First-principles data

compound; space group; system; functional; remark; specific surface energy [J m⁻²]
SnCoGe; F-43m, No. 216; (110) face, slab thickness = 10.4 Å; DFT-PBEsol; -; 1.1
Sc4Ru3Si; P4/mmm, No. 123; (110) face, slab thickness = 4.6 Å; r2SCAN+SOC; doubtful: it includes the strain energy of another functional's geometry; 1.8
Cu2ZnSiO4; C2/m, No. 12; (010) face, slab thickness = 5.6 Å; hybrid DFT (HSE06); -; 0.2
AuZn5; P-62m; (10-10) surface, 4.1 Å film; DFT (r2SCAN); -; 1.0
Hf2ZrNi; P4/mmm; (110) surface, 6.7 Å film; r2SCAN+rVV10; -; 2.0
Ti2NbRu3; P4/mmm, No. 123; (101) face, slab thickness = 8.7 Å; optB88-vdW; doubtful: it includes the strain energy of another functional's geometry; 2.8
Y2NiP; Amm2, No. 38; (110) face, slab thickness = 8.3 Å; SevenNet-0 (machine-learned potential); -; 0.9
MgLaRu; P-62m, No. 189; (10-10) face, slab thickness = 18.8 Å; DFT (r2SCAN); -; 0.8
BaCuCrTe3; P21/m, No. 11; (010) face, slab thickness = 4.2 Å; r2SCAN+rVV10; doubtful: it includes the strain energy of another functional's geometry; 0.5
La2PdGa10; I4/mmm, No. 139; (101) face, slab thickness = 4.3 Å; hybrid DFT (HSE06); doubtful: it includes the strain energy of another functional's geometry; 1.0
MoIr2; Pnma; (100) surface, 4.8 Å film; DFT-PBEsol; -; 3.2
Fe4Co; Fmmm, No. 69; (010) face, slab thickness = 4.0 Å; DFT-PBEsol; -; 2.8
Co4Pd; R-3m; (10-11) surface, 6.6 Å film; DFT-PBEsol; -; 2.5
Rh4Pt5Zn; P4/mmm; (101) surface, 5.4 Å film; BEEF-vdW; doubtful: it includes the strain energy of another functional's geometry; 1.8
Ge9C; R3m; (11-20) surface, 5.8 Å film; DFT-PBEsol; -; 0.7
Zr3Ti2TaN6; C2/m, No. 12; (010) face, slab thickness = 9.4 Å; DFT (r2SCAN); -; 2.6